DFT results

DFT (r2SCAN) run on MgLuNO in P4/mmm, tetragonal finished: hole mass (harmonic mean over directions) = 0.304 m_e, shear modulus (Hill average) = 134.3 GPa, Young's modulus (Hill average) = 320.0 GPa, elastic constant C11 = 336.9 GPa, elastic constant C12 = 64.17 GPa